| crystal | space group | theory | HSE06 band gap reduction due to spin-orbit coupling [eV] |
|---|---|---|---|
| Bi6Al2Ca5 | Pbam | HSE06 with spin-orbit coupling | 0.00 |
| Tl3Te2S4 | C2/c | HSE06 with spin-orbit coupling | 0.00 |
| BiSb3 | R-3m | HSE06 with spin-orbit coupling | 0.00 |
| Bi2PbK2 | C2/m | HSE06 with spin-orbit coupling | 0.26 |
| Bi3OSe3 | P63/m | HSE06 with spin-orbit coupling | 0.00 |
| Bi3O3S | R-3 | HSE06 with spin-orbit coupling | 0.00 |
| Bi3AsTe2 | C2/c | HSE06 with spin-orbit coupling | 0.00 |
| MgSnBi2 | I-42d | HSE06 with spin-orbit coupling | 0.00 |
| Au2BiSb3 | R-3 | HSE06 with spin-orbit coupling | 0.00 |
| La3SbSe2 | Immm | HSE06 with spin-orbit coupling | 0.00 |
| TiTeSe | P21/m | HSE06 with spin-orbit coupling | 0.00 |
| BiAuPd2 | Fm-3m | HSE06 with spin-orbit coupling | 0.00 |